DFT results

compound & symmetry & case & method & maximum first-shell O–neighbour separation r$_{max}$ [angstrom] & perpendicular strain ε$_⊥$ along the (100) normal [%] \\
\hline
ZrTi$_3$O$_8$ & Cm, No. 8 & under biaxial strain of +2.4% in the (100) plane & PBE & 2.272 & -2.360 \\